Simulation summary

Crystal; System; Method; Remark; Result
dehydrated amorphous SiO2 surface exposing strained silicon atoms and bearing 1.4 free OH groups per square nanometer; "C atom (in C9H24N3Zr; bonded to 2 H, N and C; C-N 1.47 Å, C-C 1.53 Å) of reacted Zr(NEtMe)4 (split into C9H24N3Zr (on O and Si) and C3H8N (on Si)), areal coverage of 0.69 per square nanometer"; r2SCAN ΔSCF on r2SCAN+rVV10 geometries; "its lab check passed, but had no case like this; one small patch, and a learned potential made the glass; the surface is metastable, as it has a lower form; other products may be lower"; C 1s BE (vs. E_vac of the adsorbate-free surface, one-point calibration to experiment) 290.36 eV
0.25 ML O(hcp)/Ru(0001)-(2×2); "C atom (bonded to H and 2 C; one of 3 alike) of intact adsorbed MgCp2, areal coverage of 0.99 per square nanometer"; r2SCAN ΔSCF on r2SCAN+rVV10 geometries; "its lab check passed, but had no case like this; partly dissociated, with a bond stretched by over 18%"; Fermi-referenced C 1s XPS binding energy calibrated to a single measured peak 283.69 eV
amorphous Al2O3 with 7.2 OH per nm²; "C atom (in a molecule with no bond to the surface; bonded to H, C and S; one of 2 alike) of intact adsorbed thiophene, coverage 0.90 per nm²"; PBEsol ΔSCF on r2SCAN+rVV10 geometries; "its lab check passed, but had no case like this; one small patch, and a learned potential made the glass; the surface is metastable, as it has a lower form; a bond of the surface opens"; C 1s BE (vs. E_vac of the adsorbate-free surface, one-point calibration to experiment) 289.91 eV
clean Mo(110); "C atom (bonded to 3 H and N; 2.8 Å above the adsorbate-free surface's top heavy atom; one of 4 alike) of intact adsorbed Sn(NMe2)4, areal coverage of 0.89 per square nanometer"; r2SCAN ΔSCF on r2SCAN+rVV10 geometries; "its lab check passed, but had no case like this; at best metastable, as a reacted form is lower"; Fermi-referenced C 1s XPS binding energy calibrated to a single measured peak 285.32 eV
hydroxylated monoclinic HfO2(-111), with 2.3 terminal OH and 2.3 bridging OH per nm²; "C atom (in C6H15HfN2; bonded to 3 H and N; one of 2 alike) of the adsorbed product of the step O-Hf(NEtMe)3* → O-Hf(NEtMe)(NMeCHMe)* + HNEtMe (earlier: Hf(NEtMe)4 binds at O-H and loses NEtMe as HNEtMe), coverage 0.76 per nm²"; HSE06 ΔSCF on r2SCAN+rVV10 geometries; "its lab check passed, but had no case like this; the product may have lower forms"; C 1s BE (vs. E_vac of the adsorbate-free surface, one-point calibration to experiment) 290.61 eV